Computed values

[DFT-r2SCAN] Ru3Ag2Cu2 (space group I4mm): theoretical density = 10.85 g cm⁻³, mean nearest-neighbor separation = 2.625 angstrom, lattice parameter along the a axis = 2.709 angstrom, cell parameter along the c axis = 26.96 angstrom, mean bond length between the Ru site and its 12 nearest neighbours = 2.696 angstrom
[r2SCAN+D3(BJ)] CdSiN2 (space group P-6m2): theoretical density = 4.909 g cm⁻³, mean nearest-neighbor separation = 1.946 angstrom, lattice parameter along the a axis = 3.371 angstrom, cell parameter along the c axis = 5.793 angstrom, mean bond length between the Cd site and its 3 nearest neighbours = 1.946 angstrom
[DFT-r2SCAN] Sr6Al2O (space group Fm-3m): theoretical density = 3.323 g cm⁻³, mean nearest-neighbor separation = 2.824 angstrom, lattice parameter along the a axis = 10.60 angstrom, mean bond length between the Al site and its 12 nearest neighbours = 3.748 angstrom
[r2SCAN+D3(BJ)] SnSiN2 (space group P-6m2): theoretical density = 5.137 g cm⁻³, mean nearest-neighbor separation = 1.954 angstrom, lattice parameter along the a axis = 3.385 angstrom, cell parameter along the c axis = 5.695 angstrom, mean bond length between the Sn site and its 3 nearest neighbours = 1.954 angstrom
[DFT-r2SCAN] Sc3PbO (space group Pm-3m): theoretical density = 6.687 g cm⁻³, mean nearest-neighbor separation = 2.417 angstrom, lattice parameter along the a axis = 4.463 angstrom, mean bond length between the Pb site and its 12 nearest neighbours = 3.156 angstrom
[DFT-r2SCAN] Cu2VGaO4 (space group P-6m2): theoretical density = 5.923 g cm⁻³, mean nearest-neighbor separation = 1.882 angstrom, lattice parameter along the a axis = 2.959 angstrom, cell parameter along the c axis = 23.05 angstrom, mean bond length between the V site and its 6 nearest neighbours = 2.012 angstrom
[DFT-r2SCAN] NbPt2Al (space group Fm-3m): theoretical density = 13.26 g cm⁻³, mean nearest-neighbor separation = 2.748 angstrom, lattice parameter along the a axis = 6.345 angstrom, mean bond length between the Pt site and its 8 nearest neighbours = 2.748 angstrom
[DFT-r2SCAN] potassium monoxide (space group P42/mnm): theoretical density = 2.027 g cm⁻³, mean nearest-neighbor separation = 2.654 angstrom, lattice parameter along the a axis = 6.052 angstrom, cell parameter along the c axis = 4.214 angstrom, mean bond length between the K site and its 3 nearest neighbours = 2.658 angstrom; vs experiment: K2O (cubic, Fm-3m): density 2.32 g/cm³ (298 K)
[DFT-PBEsol] Y3Os2Au (space group P4/mmm): theoretical density = 11.60 g cm⁻³, mean nearest-neighbor separation = 2.926 angstrom, lattice parameter along the a axis = 3.376 angstrom, cell parameter along the c axis = 10.61 angstrom, mean bond length between the Os site and its 8 nearest neighbours = 2.917 angstrom
[DFT-PBEsol] PdCN2 (space group P63/mmc): theoretical density = 5.576 g cm⁻³, mean nearest-neighbor separation = 1.480 angstrom, lattice parameter along the a axis = 3.282 angstrom, cell parameter along the c axis = 9.349 angstrom, mean bond length between the Pd site and its 6 nearest neighbours = 2.188 angstrom
[DFT-r2SCAN] HgMoO4 (space group P2/c): theoretical density = 7.618 g cm⁻³, mean nearest-neighbor separation = 1.885 angstrom, lattice parameter along the a axis = 5.219 angstrom, b-axis length = 5.911 angstrom, cell parameter along the c axis = 5.094 angstrom, conventional unit cell angle β = 90.60 deg
[DFT-PBEsol] HgPbSSe (space group P2/m), at 3 GPa: theoretical density = 9.271 g cm⁻³, mean nearest-neighbor separation = 2.784 angstrom, smallest first-neighbour distance of selenium = 2.712 angstrom, maximum distance from Se to its first-shell neighbors = 2.712 angstrom
[DFT-r2SCAN] BaRuN3 (space group Cmcm): theoretical density = 5.818 g cm⁻³, mean nearest-neighbor separation = 1.802 angstrom, lattice parameter along the a axis = 4.157 angstrom, b-axis length = 13.23 angstrom, cell parameter along the c axis = 5.821 angstrom, mean bond length between the Ba site and its 2 nearest neighbours = 2.805 angstrom
[r2SCAN+D3(BJ)] Ga2SnSi3O11 (space group P1): theoretical density = 3.757 g cm⁻³, mean nearest-neighbor separation = 1.684 angstrom, lattice parameter along the a axis = 5.256 angstrom, b-axis length = 5.298 angstrom, cell parameter along the c axis = 9.400 angstrom, mean bond length between the Ga site and its 5 nearest neighbours = 1.926 angstrom
[DFT-PBEsol] CoAu2SnIn (space group P3m1), ferromagnetic (10-10) planes stacked antiferromagnetically: theoretical density = 12.18 g cm⁻³, mean nearest-neighbor separation = 2.658 angstrom
[DFT-r2SCAN] Nb2Co3NiSi6 (space group R3m): theoretical density = 5.905 g cm⁻³, mean nearest-neighbor separation = 2.312 angstrom, lattice parameter along the a axis = 3.820 angstrom, cell parameter along the c axis = 39.38 angstrom, mean bond length between the Nb site and its 10 nearest neighbours = 2.756 angstrom
[DFT-r2SCAN] V3Pt5 (space group Cmmm): theoretical density = 16.32 g cm⁻³, mean nearest-neighbor separation = 2.664 angstrom, lattice parameter along the a axis = 7.667 angstrom, b-axis length = 7.868 angstrom, cell parameter along the c axis = 3.807 angstrom, mean bond length between the V site and its 12 nearest neighbours = 2.716 angstrom
[DFT-r2SCAN] NbW2O6 (space group P42/mnm): theoretical density = 9.060 g cm⁻³, mean nearest-neighbor separation = 1.984 angstrom, lattice parameter along the a axis = 4.967 angstrom, cell parameter along the c axis = 8.271 angstrom, mean bond length between the W site and its 6 nearest neighbours = 2.016 angstrom
[HSE06+D3] SnTiBr6 (space group C2/m): theoretical density = 4.176 g cm⁻³, mean nearest-neighbor separation = 2.554 angstrom, lattice parameter along the a axis = 6.818 angstrom, b-axis length = 11.68 angstrom, cell parameter along the c axis = 6.736 angstrom, conventional unit cell angle β = 106.7 deg
[DFT-PBEsol] Na2Zn2BiAs (space group P-4m2): theoretical density = 5.491 g cm⁻³, mean nearest-neighbor separation = 2.779 angstrom, lattice parameter along the a axis = 4.603 angstrom, cell parameter along the c axis = 6.576 angstrom, mean bond length between the Bi site and its 8 nearest neighbours = 2.894 angstrom
[DFT-r2SCAN] ZrW3Si2 (space group Fmm2): theoretical density = 12.51 g cm⁻³, mean nearest-neighbor separation = 2.571 angstrom, lattice parameter along the a axis = 5.043 angstrom, b-axis length = 8.662 angstrom, cell parameter along the c axis = 8.492 angstrom, mean bond length between the W site and its 15 nearest neighbours = 2.980 angstrom
[DFT-r2SCAN] V4WCr3N4 (space group Amm2): theoretical density = 8.331 g cm⁻³, mean nearest-neighbor separation = 1.990 angstrom, lattice parameter along the a axis = 2.873 angstrom, b-axis length = 5.743 angstrom, cell parameter along the c axis = 14.49 angstrom, mean bond length between the V site and its 5 nearest neighbours = 2.065 angstrom
[DFT-r2SCAN] BaNiBiO6 (space group P312): theoretical density = 6.012 g cm⁻³, mean nearest-neighbor separation = 1.981 angstrom, lattice parameter along the a axis = 5.251 angstrom, cell parameter along the c axis = 5.795 angstrom, mean bond length between the Ni site and its 6 nearest neighbours = 1.863 angstrom
[r2SCAN+rVV10] SiS3 (space group P21/m), at 1.5 GPa: theoretical density = 2.955 g cm⁻³, mean nearest-neighbor separation = 2.159 angstrom, mean bond length between the Si site and its 4 nearest neighbours = 2.348 angstrom
[HSE06+D3] carbon disulphide (space group Cmce), at p = 2 GPa: theoretical density = 1.841 g cm⁻³, mean nearest-neighbor separation = 1.540 angstrom, shortest C nearest-neighbor distance = 1.540 angstrom; vs experiment: CS2 (Cmce) at ambient pressure: density 1.554 g/cm³
[DFT-r2SCAN] Zr4TaC3N2 (space group R-3m): theoretical density = 8.257 g cm⁻³, mean nearest-neighbor separation = 2.295 angstrom, lattice parameter along the a axis = 3.263 angstrom, cell parameter along the c axis = 39.91 angstrom, mean bond length between the Ta site and its 6 nearest neighbours = 2.267 angstrom
[DFT-PBEsol] SrCuF6 (space group R-3m): theoretical density = 4.467 g cm⁻³, mean nearest-neighbor separation = 1.941 angstrom, lattice parameter along the a axis = 7.196 angstrom, cell parameter along the c axis = 6.594 angstrom, mean bond length between the Sr site and its 10 nearest neighbours = 2.642 angstrom
[DFT-HSE06] ZnWO4 (space group P1): theoretical density = 7.322 g cm⁻³, mean nearest-neighbor separation = 1.834 angstrom, lattice parameter along the a axis = 6.804 angstrom, b-axis length = 6.927 angstrom, cell parameter along the c axis = 7.618 angstrom; vs experiment: ZnWO4 (sanmartinite, P2/c): density 7.872 g/cm³ (X-ray density)
[DFT-PBEsol] Y4STe5 (space group C2/m): theoretical density = 5.484 g cm⁻³, mean nearest-neighbor separation = 2.942 angstrom, lattice parameter along the a axis = 18.32 angstrom, b-axis length = 4.159 angstrom, cell parameter along the c axis = 8.384 angstrom, conventional unit cell angle β = 103.4 deg
[DFT-PBEsol] FePbGe (space group Ima2): theoretical density = 10.69 g cm⁻³, mean nearest-neighbor separation = 2.634 angstrom, lattice parameter along the a axis = 5.177 angstrom, b-axis length = 6.387 angstrom, cell parameter along the c axis = 6.307 angstrom, mean bond length between the Ge site and its 15 nearest neighbours = 3.093 angstrom
[HSE06+D3] CH4 (space group I-43m), at 1.5 GPa (remark: doubtful: the pseudopotential, basis or grid may have caused an error): theoretical density = 0.699 g cm⁻³
[DFT-PBEsol] ScRh2PtB (space group P4/mmm): theoretical density = 10.95 g cm⁻³, mean nearest-neighbor separation = 2.223 angstrom, lattice parameter along the a axis = 4.105 angstrom, cell parameter along the c axis = 4.111 angstrom, mean bond length between the Pt site and its 2 nearest neighbours = 2.055 angstrom